Q: What does DFT-PBEsol give for Zr3SnSi (Cmmm)?
A: The formation enthalpy is -0.76 eV/atom.

Task: estimate the r²SCAN+D3(BJ) result for Ta9AsTe17 (Cm, #8).
Answer: near-Fermi-level density of states (DOS, window half-width ≈ 0.4 eV) 0.371 states/eV per atom

Task: estimate the DFT-PBEsol result for La2AgSi3 (11-20) (P-6m2, #187) (film thickness 4.2 Å).
Answer: work function φ 3.48 eV

Q: What does DFT-PBEsol give for a neutral Al vacancy in Pd3Al (I4/mcm) (32-atom cell)?
A: The near-Fermi-level density of states (DOS, window half-width ≈ 0.4 eV) is 0.681 states/eV per atom.

Q: What does vdW-DF-cx give for Ba2AgSbO6 (100) (I4/m, #87) (film thickness 8.4 Å)?
A: The ionization potential is 5.32 eV.

Task: estimate the DFT (LDA) result for a neutral missing oxygen atom (site 3 of 3) in SrCaAl4O8 (Imm2, #44) (42-atom simulation cell, with respect to the elemental phases) (remark: doubtful: it includes the strain energy of another functional's geometry).
Answer: E_f 6.85 eV

Task: estimate the DFT (r2SCAN) result for Li2Bi2SeS (Pm, #6).
Answer: V/N 26.1 Å³/atom

Q: What does hybrid DFT (HSE06) give for a sulfur dopant on an oxygen site (site 1 of 4) in KLa2TaO6 (C2/m, #12) (on 1 of 24 sublattice sites)?
A: The a is 12.92 Å, the lattice parameter b is 5.879 Å, the c is 8.969 Å, the avg. dopant–NN distance (4 neighbors) is 2.668 Å and the volumetric strain based on volume per atom is 3.488 %.

Q: What does HISS give for MnIr4 (110) (I4/m, #87) (film thickness 4.2 Å) (remark: not the ground state)?
A: The calculated E_gap is 0.00 eV.

Task: estimate the DFT (LDA) result for the neutral astatine self-interstitial in BaH2At (Cm, #8) (32-atom supercell) (remark: doubtful: the cell, or its vacuum, may be too small for this result).
Answer: calculated max. energy gap near E_F 1.495 eV and calculated energy gap between occupied and unoccupied states 0.000 eV

Task: estimate the B1WC result for a neutral missing germanium atom (site 1 of 2) in ScGe2TaO8 (I-4m2, #119) (24-atom supercell) (remark: doubtful: differences from other cells or methods may come from unequal k-meshes, smearings or other settings).
Answer: highest spin magnetic moment among all atomic sites 0.716 Bohr magnetons

Q: What does hybrid DFT (HSE06) give for Zr2TiGa2 (101) (P4/mbm, #127) (film thickness 8.3 Å)?
A: The magnetic moment per atom is 0.37 Bohr magnetons per atom.

Task: estimate the DFT (r2SCAN) result for HfZr3Au2 (P4mm).
Answer: V/N 20.9 Å³/atom

Task: estimate the DFT (r2SCAN) result for BaSrRhGe (R3m, #160) (remark: doubtful).
Answer: avg. Fermi velocity v_F 2.341 10⁵ m/s

Q: What does DFT (r2SCAN) give for Mn2ZnO6 (10-10) (P-31m, #162) (film thickness 12.4 Å)?
A: The near-Fermi-level density of states (DOS, window half-width ≈ 0.2 eV) is 0.250 states/eV per atom, the electron spin polarization in an energy window around E_F is 100 % and the highest spin magnetic moment among all atomic sites is 2.434 Bohr magnetons.

Q: What does DFT-PBEsol give for D03 Mg3Y (Fm-3m)?
A: The near-Fermi-level density of states (DOS, window half-width ≈ 0.4 eV) is 0.470 states/eV per atom.

Task: estimate the hybrid DFT (HSE06) result for an aluminum dopant on a zinc site (site 1 of 4) in MgHgZn4Te6 (Cm, #8) (dopant: Al, 25%).
Answer: calculated max. energy gap near E_F 1.409 eV and calculated energy gap between occupied and unoccupied states 0.000 eV

Q: What does r²SCAN+rVV10 give for Co5Cu7 (Cmmm, #65) (remark: doubtful: it includes the strain energy of another functional's geometry)?
A: The formation enthalpy is 0.12 eV/atom.

Q: What does r²SCAN+D3(BJ)-ATM give for a zinc dopant on a palladium site (next to 4 Pd and 8 Pt) in IrPt4Pd3 (C2/m, #12) (on 1 of 12 sublattice sites) (remark: doubtful: it includes the strain energy of another functional's geometry)?
A: The substitutional energy is -1.32 eV.

Task: estimate the hybrid DFT (HSE06) result for Nb2WMoSe8 (P1, #1).
Answer: near-Fermi-level density of states (DOS, window half-width ≈ 0.4 eV) 0.358 states/eV per atom

Q: What does DFT (r2SCAN) give for Ag4Al3 (110) (C2/m, #12) (film thickness 8.3 Å)?
A: The work function φ is 4.30 eV.

Q: What does AM05 give for NbW4Mo5 (101) (P4/mmm, #123) (film thickness 9.3 Å) (remark: doubtful: it includes the strain energy of another functional's geometry)?
A: The surface energy is 3.93 J/m^2.

Q: What does HSE12s give for Co3Zn (11-20) (P-6m2, #187) (film thickness 5.0 Å) (remark: doubtful: the cells may be in different spin or electronic states, so their differences needn't come from the stated change)?
A: The near-Fermi-level density of states (DOS, window half-width ≈ 0.2 eV) is 0.314 states/eV per atom, the electron spin polarization in an energy window around E_F is -9.86 % and the highest spin magnetic moment among all atomic sites is 2.360 Bohr magnetons.

Q: What does DFT (r2SCAN) give for a germanium dopant on a tellurium site in hexagonal gallium(II) telluride (on 1 of 16 sublattice sites) (remark: doubtful: it includes the strain energy of another functional's geometry)?
A: The substitutional energy is 1.93 eV.